Simulation summary

crystal; symmetry; theory; remark; result; experiment
EuHfF₇; P2₁; r²SCAN; the magnetic order is undecided; "highest magnetic moment on any atom 5.88 μB; spontaneous magnetization 0.49 T; energy gain of the FM state over the most stable alternative spin configuration 0.0 meV per magnetic atom"; -
PdCu₂Sb₂; Pmn2₁; GGA-PBEsol; -; calculated energy band gap 0.00 eV; -
NiPd2O3; P42/mmc; r2SCAN+U; -; "density ρ 7.35 g cm⁻³; energy relative to competing phases 86 meV per atom; total DOS at the Fermi energy 0.09 per eV per atom"; -
Sc₂Au₃P₄; P1; r2SCAN+rVV10; -; formation enthalpy -0.72 eV per atom; -
CrSn2O6; P-421m; r2SCAN+U+rVV10; the magnetic order is undecided; magnetic moment per atom 0.22 μ_B/atom; -
GdCoAl₂; Cmcm; r²SCAN; -; average volume per atom 17.8 Å^3/atom; -
AgAsSe₃; Cmce; r2SCAN+rVV10; -; magnetic moment per atom 0.00 μ_B/atom; -
SmMn₂Si₂; I4/mmm; r²SCAN; -; "density ρ 6.06 g cm⁻³; energy relative to competing phases -60 meV per atom; total DOS at the Fermi energy 0.67 per eV per atom"; -
CoRu2S6; P63/mcm; r2SCAN+rVV10; -; "density ρ 5.07 g cm⁻³; energy relative to competing phases 311 meV per atom; E_coh per atom 4.44 eV per atom; total DOS at the Fermi energy 0.19 per eV per atom"; -
PdAgGa₂; C2/m; r²SCAN; -; average volume per atom 16.5 Å^3/atom; -
aluminium orthophosphate; P2₁/c; r²SCAN; -; "modulus of elasticity in shear 46 GPa; elastic modulus (E) 116 GPa"; AlPO4 (berlinite, P3121): shear modulus 33 GPa (single crystal, 298 K, isotropic average)
Sc₄N; R3̄m; r²SCAN; -; average volume per atom 19.4 Å^3/atom; -